Simulation summary

La-site C in cubic lanthanum oxide (space group No. 206) (24d Wyckoff site with 6 oxygen neighbors, average site–O distance 2.45 Å) was studied in HSE06, where its distance from the C atom to its nearest neighbour, O (charge +1) equals 1.28 Å, its displacement of the C atom from the lattice site (charge +1) equals 1.60 Å, its distance from the C atom to its nearest neighbour, O (charge -1) equals 1.30 Å and its displacement of the C atom from the lattice site (charge -1) equals 1.91 Å.